Computed values

We ran rev-vdW-DF2 on Cl at the coincidence interface of Cu(111) with two sheets of 2H-MoS2 (areal solute density 1/1.04 nm⁻², commensurate 19:12 surface cells, θ = 6.6°, ε(MoS₂) = -0.2%, -0.2%) (remark: the same calculation in r2SCAN missed its lab check; an idealized interface, with no sites tried inside the MoS2) and found that its Rice-Wang change in the work of separation per solute atom (negative if embrittling) (solute on the Cu fracture surface) is -2.03 eV. When Ta at the Σ5 (001) twist grain boundary in fcc Cu (one solute atom per 0.64 nm²) is calculated with RPBE (remark: only its sign in r2SCAN was checked against measurements), the Rice-Wang change in the work of separation per solute atom (negative if embrittling) (solute at its most stable site on either fracture surface) is 0.20 eV. When Cl substituting for Si at the coincidence interface of tetragonal MoSi2(110) with N-terminated WC-type TaN(0001) (one solute atom per 0.71 nm², matched at 4:9 surface cells, rotated by 0.1°, TaN strained by 2.8% and 2.5%) is calculated with DFT (r2SCAN) (remark: this method missed its lab check; an idealized interface, with no sites tried inside the TaN; the fracture surfaces are metastable; the host has moments that may be an artifact), the Rice-Wang change in the work of separation per solute atom (negative if embrittling) (solute on the TaN fracture surface) is -2.84 eV and the change in the work of separation per area (solute on the TaN fracture surface) is -0.64 J/m². We ran RPBE on interfacial W in the Ir(111)/N-TaN(0001) coincidence interface (N-terminated TaN, WC structure type) (areal solute density 1/1.02 nm⁻², commensurate 16:13 surface cells, θ = 13.9°, ε(TaN) = 2.7%, 2.7%) (remark: the same calculation in r2SCAN missed its lab check; an idealized interface, with no sites tried inside the TaN; the fracture surfaces are metastable) and found that its Rice-Wang change in the work of separation per solute atom (negative if embrittling) (solute on the TaN fracture surface) is 1.41 eV. We ran DFT (r2SCAN) on Y segregated to the coincidence interface between Mo(110) and TiN(001) (areal solute density 1/0.84 nm⁻², commensurate 12:10 surface cells, θ = 26.2°, ε(TiN) = -1.9%, -4.1%) (remark: this method missed its lab check; an idealized interface, with no sites tried inside the TiN; the fracture surfaces are metastable) and found that its Rice-Wang change in the work of separation per solute atom (negative if embrittling) (solute on the Mo fracture surface) is -1.69 eV and its change in the work of separation per area (solute on the Mo fracture surface) is -0.32 J/m². We ran DFT (PBEsol) on P substituting for Al at the coincidence interface of Al3Sc(111) with Ti-terminated TiN(111) (one solute atom per 0.87 nm², matched at 1:4 surface cells, rotated by 0°, TiN strained by -3.4% and -3.4%) (remark: the same calculation in r2SCAN missed its lab check; an idealized interface, with no sites tried inside the TiN; the conductor would break within itself first) and found that its Rice-Wang change in the work of separation per solute atom (negative if embrittling) (solute on the TiN fracture surface) is -0.34 eV. We ran RPBE on substitutional As on the Si site at the NiSi₂(111)/3C-SiC(111) coincidence interface (both sides Si-terminated) (areal solute density 1/1.13 nm⁻², commensurate 9:13 surface cells, θ = 13.9°, ε(SiC) = 2.9%, 2.9%) (remark: the same calculation in r2SCAN missed its lab check; an idealized interface, with no sites tried inside the SiC; the conductor would break within itself first) and found that its Rice-Wang change in the work of separation per solute atom (negative if embrittling) (solute on the NiSi2 fracture surface) is -0.53 eV. When Ag on Cu sites at the coincidence-matched interface of TiN(001) with Al-terminated θ-CuAl₂(001) (areal solute density 1/0.72 nm⁻², commensurate 1:4 surface cells, θ = 0°, ε(TiN) = 0.3%, 0.3%) is calculated with RPBE (remark: the same calculation in r2SCAN missed its lab check; an idealized interface, with no sites tried inside the TiN), the Rice-Wang change in the work of separation per solute atom (negative if embrittling) (solute on the TiN fracture surface) is 1.62 eV. When Ge segregant at the Ti-terminated Ir(111)/TiN(111) coincidence interface (areal solute density 1/1.02 nm⁻², commensurate 16:13 surface cells, θ = 13.9°, ε(TiN) = 0.8%, 0.8%) is calculated with DFT (r2SCAN) (remark: this method missed its lab check; an idealized interface, with no sites tried inside the TiN; the conductor would break within itself first), the Rice-Wang change in the work of separation per solute atom (negative if embrittling) (solute on the Ir fracture surface) is -1.60 eV and the change in the work of separation per area (solute on the Ir fracture surface) is -0.25 J/m². We ran DFT (r2SCAN) on W at the coincidence boundary between Cu (111) and Ru (0001) (A = 0.72 nm² per solute, coincidence lattice of 13:12 surface meshes, azimuthal rotation 16.1°, Ru strained by -2.7% and -2.7%) (remark: this method missed its lab check; an idealized interface, with no sites tried inside the Ru; the conductor would break within itself first) and found that its Rice-Wang change in the work of separation per solute atom (negative if embrittling) (solute on the Ru fracture surface) is 1.00 eV and its change in the work of separation per area (solute on the Ru fracture surface) is 0.22 J/m². When Mg at the (11-22)[1-100] symmetric tilt grain boundary in hcp Ru (one solute atom per 0.95 nm²) is calculated with DFT (r2SCAN) (remark: only its sign was checked against measurements; the host has moments that may be an artifact), the Rice-Wang change in the work of separation per solute atom (negative if embrittling) (solute at its most stable site on either fracture surface) is -1.65 eV and the change in the work of separation per area (solute at its most stable site on either fracture surface) is -0.28 J/m². When Mn substituting for Co at the Σ9 (221)[1-10] symmetric tilt grain boundary in fluorite CoSi2 (one solute atom per 1.27 nm²) is calculated with RPBE (remark: not checked against measurements; a lower, rearranged form isn't counted; the fracture surfaces are metastable), the Rice-Wang change in the work of separation per solute atom (negative if embrittling) (solute at its most stable site on either fracture surface) is -0.50 eV. When Re at the coincidence interface of Cu(111) with β-Si3N4(0001) (one solute atom per 0.50 nm², matched at 9:1 surface cells, rotated by 0°, Si3N4 strained by -0.3% and -0.3%) is calculated with DFT (PBEsol) (remark: the same calculation in r2SCAN missed its lab check; an idealized interface, with no sites tried inside the Si3N4; the fracture surfaces are metastable; the conductor would break within itself first; holds only for this coverage, as the guest rebuilds the face; includes a transfer of charge that parted faces wouldn't have), the Rice-Wang change in the work of separation per solute atom (negative if embrittling) (solute on the Si3N4 fracture surface) is 0.08 eV. When Zr at the coincidence interface of Ru(0001) with bcc Ta(110) (A = 0.76 nm² per solute, coincidence lattice of 6:5 surface meshes, azimuthal rotation 19.5°, Ta strained by 0.2% and -1.8%) is calculated with DFT (r2SCAN) (remark: this method missed its lab check; an idealized interface, with no sites tried inside the Ta; the conductor would break within itself first), the Rice-Wang change in the work of separation per solute atom (negative if embrittling) (solute on the Ta fracture surface) is 1.06 eV and the change in the work of separation per area (solute on the Ta fracture surface) is 0.22 J/m². We ran DFT (PBEsol) on Mn at the coincidence interface of Ir(111) with Si-terminated 3C-SiC(111) (one solute atom per 0.77 nm², matched at 4:3 surface cells, rotated by 30°, SiC strained by 1.9% and 1.9%) (remark: the same calculation in r2SCAN missed its lab check; an idealized interface, with no sites tried inside the SiC; the conductor would break within itself first) and found that its Rice-Wang change in the work of separation per solute atom (negative if embrittling) (solute on the Ir fracture surface) is -0.12 eV. When Mg at the coincidence interface between Ru(0001) and β-Si₃N₄(0001) (areal solute density 1/1.58 nm⁻², commensurate 25:3 surface cells, θ = 30°, ε(Si₃N₄) = 2.6%, 2.6%) is calculated with RPBE (remark: the same calculation in r2SCAN missed its lab check; an idealized interface, with no sites tried inside the Si3N4; the fracture surfaces are metastable; includes a transfer of charge that parted faces wouldn't have), the Rice-Wang change in the work of separation per solute atom (negative if embrittling) (solute on the Si3N4 fracture surface) is -0.31 eV. When tetragonal WSi₂(110) ∥ 3C-SiC(111) (Si-terminated) coincidence interface with Co on an Si site (areal solute density 1/0.71 nm⁻², commensurate 4:9 surface cells, θ = 0.2°, ε(SiC) = -1.7%, -2.5%) is calculated with RPBE (remark: the same calculation in r2SCAN missed its lab check; an idealized interface, with no sites tried inside the SiC; includes a transfer of charge that parted faces wouldn't have), the Rice-Wang change in the work of separation per solute atom (negative if embrittling) (solute on the SiC fracture surface) is 0.97 eV. When substitutional Cu on the Si site at the Si-terminated CoSi₂(111)/Ru(0001) coincidence interface (A = 0.86 nm² per solute, coincidence lattice of 7:13 surface meshes, azimuthal rotation 5.2°, Ru strained by 2% and 2%) is calculated with RPBE (remark: the same calculation in r2SCAN missed its lab check; an idealized interface, with no sites tried inside the Ru; the conductor would break within itself first), the Rice-Wang change in the work of separation per solute atom (negative if embrittling) (solute on the Ru fracture surface) is 1.12 eV. We ran DFT (PBEsol) on Ni at the coincidence interface of Ru(0001) with Si-terminated 3C-SiC(111) (one solute atom per 0.76 nm², matched at 4:3 surface cells, rotated by 30°, SiC strained by 1.4% and 1.4%) (remark: the same calculation in r2SCAN missed its lab check; an idealized interface, with no sites tried inside the SiC) and found that its Rice-Wang change in the work of separation per solute atom (negative if embrittling) (solute on the Ru fracture surface) is 0.13 eV. When P replacing Mo at the coincidence interface between tetragonal MoSi₂ (110) and β-phase Si₃N₄ (0001) (areal solute density 1/0.53 nm⁻², commensurate 3:1 surface cells, θ = 29.9°, ε(Si₃N₄) = 3.1%, 2.8%) is calculated with RPBE (remark: the same calculation in r2SCAN missed its lab check; an idealized interface, with no sites tried inside the Si3N4; the fracture surfaces are metastable), the Rice-Wang change in the work of separation per solute atom (negative if embrittling) (solute on the MoSi2 fracture surface) is -0.01 eV. When interstitial H at the coincidence interface of Al-terminated θ-CuAl2(001) with Ti(0001) (A = 1.08 nm² per solute, coincidence lattice of 3:15 surface meshes, azimuthal rotation 15°, Ti strained by 0.1% and -3.6%) is calculated with RPBE (remark: the same calculation in r2SCAN missed its lab check; an idealized interface, with no sites tried inside the Ti; the partner has distorted; the interface was relaxed in a higher electronic state; the conductor would break within itself first; the fracture surfaces are metastable), the Rice-Wang change in the work of separation per solute atom (negative if embrittling) (solute on the CuAl2 fracture surface) is 0.47 eV. We ran DFT (r2SCAN) on H in an interstitial site at the (110) twin boundary of MnP-structured NiSi (one segregated atom for every 0.68 nm² of boundary) (remark: not checked against measurements; the fracture surfaces are metastable) and found that its Rice-Wang change in the work of separation per solute atom (negative if embrittling) (solute at its most stable site on either fracture surface) is -1.54 eV and its free-surface segregation energy from an interstitial site in bulk NiSi (negative if bound) (solute at its most stable site on either fracture surface) is -1.60 eV. When Mg at the Σ11 (332)[11̄0] symmetric tilt grain boundary of fcc Al (one segregated atom for every 1.12 nm² of boundary) is calculated with DFT (r2SCAN) (remark: only its sign was checked against measurements), the Rice-Wang change in the work of separation per solute atom (negative if embrittling) (solute left where the cleavage finds it) is -0.01 eV and the change in the work of separation per area (solute left where the cleavage finds it) is 0.00 J/m². We ran DFT (PBEsol) on Sn at the coincidence boundary between Cu (111) and W (110) (A = 1.11 nm² per solute, coincidence lattice of 10:8 surface meshes, azimuthal rotation 5.3°, W strained by -0.3% and -2.3%) (remark: the same calculation in r2SCAN missed its lab check; an idealized interface, with no sites tried inside the W; the conductor would break within itself first) and found that its Rice-Wang change in the work of separation per solute atom (negative if embrittling) (solute on the W fracture surface) is -1.31 eV.